Computed values

Task: estimate the r2SCAN meta-GGA result for Mg5NiCu4 (space group #123).
Answer: mean Bader basin volume (Mg) 5.7 Å³, mean Bader basin volume (Ni) 23.6 Å³ and mean Bader basin volume (Cu) 24.2 Å³

Task: estimate the r2SCAN+rVV10 result for Cu2SnTe3 (space group #44).
Answer: mean Bader basin volume (Cu) 16.9 Å³, mean Bader basin volume (Sn) 26.6 Å³ and mean Bader basin volume (Te) 36.3 Å³

Task: estimate the r2SCAN meta-GGA result for Cu2O (space group #74).
Answer: mean Bader basin volume (Cu) 14.3 Å³ and mean Bader basin volume (O) 10.5 Å³

Q: What does r2SCAN meta-GGA give for Tl2Ni3PtSe6 (space group P-3m1)?
A: The mean Bader basin volume (Tl) is 28.6 Å³, the mean Bader basin volume (Ni) is 12.2 Å³, the mean Bader basin volume (Pt) is 18.4 Å³ and the mean Bader basin volume (Se) is 26.2 Å³.

Task: estimate the r2SCAN+rVV10 result for CsNa3Pb4Cl12 (space group #204).
Answer: mean Bader basin volume (Cs) 38.8 Å³, mean Bader basin volume (Na) 10.6 Å³, mean Bader basin volume (Pb) 23.7 Å³ and mean Bader basin volume (Cl) 35.8 Å³

Q: What does r2SCAN meta-GGA give for Na2HoMoO4(PO4) (space group #73)?
A: The mean Bader basin volume (Na) is 9.8 Å³, the mean Bader basin volume (Ho) is 12.2 Å³, the mean Bader basin volume (Mo) is 11.2 Å³, the mean Bader basin volume (P) is 2.7 Å³ and the mean Bader basin volume (O) is 17.2 Å³.

Q: What does r2SCAN+rVV10 give for C14H8O4 (space group #14)?
A: The mean Bader basin volume (C) is 9.7 Å³, the mean Bader basin volume (H) is 5.0 Å³ and the mean Bader basin volume (O) is 15.7 Å³.

Task: estimate the r2SCAN meta-GGA result for Ca4Ag3Au (space group #123).
Answer: mean Bader basin volume (Ca) 14.8 Å³, mean Bader basin volume (Ag) 34.4 Å³ and mean Bader basin volume (Au) 34.8 Å³